Computed values

Calculations on the reaction [C2H5O]* + Mo(PhEt)2 → [C2H5O]Mo(PhEt)* + PhEt (Mo(PhEt)2 = bis(ethylbenzene)molybdenum) at a full inhibitor layer of ethanol (bound by EtOH → C2H5O* + ½ H2; 6.7 per nm²) on pristine TiN(100) (1.78 nm² cell) with r2SCAN+rVV10 (remark: not checked against measurements; from a constrained structure, not a true saddle; its electronic state is in doubt) yield an activation barrier (from the adsorbed state) of 3.38 eV.
Calculations on the etch step *AlCl2 + *Cl → AlCl3(g) (the Al is an adatom, and takes Cl from the terrace) on Al(111) with 3.6 Cl per nm² on its terrace (1.10 nm² cell) with rev-vdW-DF2//r2SCAN+rVV10 (remark: not checked against measurements) yield an activation barrier of 0.07 eV and an overall barrier (largest rise from any state to a later one, desorption included) of 1.26 eV.
With HSE06-D3(BJ)//r2SCAN+rVV10, we obtain for the reaction C3H7Cl2Si* + H2 → C3H8Cl2Si + H* at a full inhibitor layer of trichloro(propyl)silane (bound by Si(nPr)Cl3 + H* → SiC3H7Cl2* + HCl; 2.6 per nm²) on amorphous Si3N4 film surface with NH2 and NH site densities of 4.3 and 4.3 nm⁻², respectively (1.16 nm² cell) (remark: r2SCAN+rVV10 missed its lab check on layers' densities and losses; a higher saddle may lie on the way; its edge-sharing tetrahedra may be unusually reactive; one patch of a glass that a learned potential made; the slab has a lower form) an activation barrier (from the adsorbed state) of 2.02 eV and a transition-state energy (relative to the separated reactants) of 1.95 eV.
With PBE0-D3(BJ) on r2SCAN+rVV10 geometries, we obtain for the reaction Si-O + HF → Si-F + H-O of one molecule with one Si-O bond in amorphous SiO2 with one OH group to six Si (modelled as Si36O75H6) (at the bond with the lowest transition state found) (remark: barely checked against measurements; the glass is a bond-switching model; probably about 0.2 eV too low, to judge by coupled cluster on molecules; the attacked bond doesn't fully break) an activation barrier (from the molecule's lowest state beside the bond) of 1.02 eV.